At the r²SCAN level, NbWZn4 (F-43m) shows a field gradient Vzz (Nb) of 0.00 ×10²¹ V/m², a field gradient Vzz (W) of 0.00 ×10²¹ V/m², a field gradient Vzz (Zn) of 2.87 ×10²¹ V/m², a field gradient's asymmetry (Zn) of 0.00, a quadrupole coupling size (Zn) of 8.46 MHz and a highest NQR line (Zn) of 2.54 MHz.
At the r²SCAN level, CrRu5 (Amm2) shows a computed band gap of 0.0 eV.